Simulation summary

Formula; Space group; Case; Method; Remark; Result
Si–O bond scission in aqueous SiF3-OSi(OH)3, a molecular model of SiO2, by H2O with the aid of HF; -; 3 further explicit waters, etchant at 1 mol/L, associative path; ωB97M-V/C-PCM//B3LYP-D4; "this method missed its lab check; another of the molecules may react from a side branch more easily"; largest free energy barrier at 25 °C measured from the reactants or any preceding minimum 54.8 kJ mol⁻¹
HfZrO4; #7; complex of Al at the Hf position and W at the Hf position, polar orthorhombic phase, Hf and Zr in alternate (001) planes, charge -2, spin 3/2, about C1 symmetry, nucleus: Al with 6 O at 1.87 to 2.12 Å, part of the defect, 3.71 Å from the atom with the most spin; DD-PBE0 on HSE06 geometries; the isotropic part lacks core polarization; "a_iso(²⁷Al) 1.70 MHz; ²⁷Al dipolar hyperfine coupling b (A∥ = a_iso + 2b) 0.45 MHz"
near-interface N vacancy in Si3N4/GaN(1-100); -; 5.2 Å into the amorphous Si3N4 from interface 2, at a site bonded to 3 Si; HSE06 hybrid DFT; one site in one model; "net spin moment, q = 0 1 μB; shortest Si-Si distance across the vacancy in charge state 0 2.30 angstrom; largest atomic Hirshfeld spin population, on Si, charge state 0 0.52 μB"
rutile SnO2; -; complex of N at the O position and Zn at the Sn position, charge +2, spin 1/2, about C1 symmetry, nucleus: Zn with 3 O at 1.86 to 1.91 Å and 1 N at 2.17 Å, part of the defect, 2.17 Å from the atom with the most spin; DD-PBE0 on HSE06 geometries; the isotropic part lacks core polarization; "⁶⁷Zn isotropic hyperfine interaction A_iso 0.95 MHz; axial hyperfine parameter b(⁶⁷Zn) (where A∥ = a + 2b) 4.75 MHz"
an O vacancy with added N near the interface of amorphous Hf0.5Zr0.5O2 on amorphous SiO2; -; 1.2 Å into the amorphous Hf0.5Zr0.5O2 from interface 1; HSE06 hybrid DFT; "one site in one model; the defect moves or rebonds away from this site"; "net spin moment, q = +1 0.00 μB; shortest bond length of the N atom, to O, charge state +1 1.491 angstrom; atomic charge of N in the intrinsic atomic orbital basis, charge state +1 -0.61 e"
monoclinic (P21/c) ZrO2 with Sr on 3.12% of the cation sites, compensating vacancies on 1.56% of the O sites and uncompensated vacancies on 3.12% of the O sites; -; stress-free, one quasi-random Zr31SrO61 cell; r2SCAN+rVV10; -; "mean Bader charge on Sr atoms 1.52 e; mean Bader charge on Zr atoms 2.60 e; mean Bader charge on O atoms -1.35 e"
non-crystalline ZrF4; -; reaction ZrH3* + F* + SiH4(g) → ZrH4* + SiH3F(g) at a top Zr atom (originally bonded to 6 F), 1.39 nm² cell; ωB97M-V//r2SCAN+rVV10; "not checked against measurements; one site of one small amorphous model"; reaction energy ΔE for taking up the ligand 0.95 eV
reconstructed fluorinated h-La2O3(0001) with F, after adsorption of 6.7 HF per nm²; -; removal of one surface atom as H2O(g), 1.20 nm² cell; rev-vdW-DF2//r2SCAN+rVV10; "not checked against measurements; a rebuilt layer, which a real surface needn't reach; an upper bound"; E_removal (easiest site found, any ligands from the surface) 0.86 eV
amorphous Ga2O3 (a-Ga2O3); -; "Ga atom (neighbours O at 1.87, 1.88, 1.93, 1.94 and 2.11 Å; nearest metal Ga at 2.85 Å; 3.89 Å from the defect) at an O vacancy holding one H (charge 0; as H on metal; the missing O was bonded to 3 Ga; nearest metals Ga at 1.6 Å, Ga at 1.8 Å, Ga at 2.3 Å, Ga at 3.3 Å and Ga at 3.7 Å)"; r2SCAN meta-GGA; "not checked against measurements; a learned potential made the glass; this method's Ga and In couplings were 30 to 70% too small in two measured radicals; the isotropic part lacks core polarization; this form is never the stable one in HSE06"; "isotropic average Tr(A)/3 of the ⁶⁹Ga hyperfine tensor 61.8 MHz; ⁶⁹Ga hyperfine tensor principal component with the smallest absolute value 59.9 MHz; intermediate-magnitude principal value of the ⁶⁹Ga hyperfine tensor 60.2 MHz; ⁶⁹Ga hyperfine principal value (largest in magnitude) 65.2 MHz"
amorphous In-Zn-O with In:Zn = 1:2; -; "O atom (bonded to 3 In and 1 Zn; 3.49 Å from the defect) at an O vacancy holding one H (charge +1; as H on metal; the missing O was bonded to 2 In and 2 Zn; nearest metals Zn at 2.0 Å, In at 2.1 Å, Zn at 2.1 Å, In at 2.5 Å and Zn at 2.9 Å)"; r2SCAN meta-GGA; "not checked against measurements; a learned potential made the glass; without the cell's charged background, about 0.2 eV higher per unit of positive charge; with the core hole its sign may differ"; "initial-state ΔBE(O 1s) vs. the O mean in the defect-free film 0.01 eV; defect-induced initial-state shift in the O 1s binding energy of the same atom 0.10 eV"
conversion of adsorbed C2H2 and adsorbed oxygen into adsorbed CHC and adsorbed OH on Ir(100); -; -; r2SCAN+rVV10//rev-vdW-DF2; the same calculation in rev-vdW-DF2 missed its lab check; activation energy relative to the separately adsorbed reactants 1.34 eV
one H atom on free-standing monolayer H-phase WSe2 with the closest cross-face pair of Se vacancies; -; -; RPBE-D3(0) on r2SCAN+rVV10 geometries; "r2SCAN+rVV10 missed the one such barrier measured; partly strain, at r2SCAN+rVV10's lattice constant"; "ETS for permeation (relative to the free atom) -1.79 eV; energy relative to ½ H2 at the transition state for passing through 0.49 eV"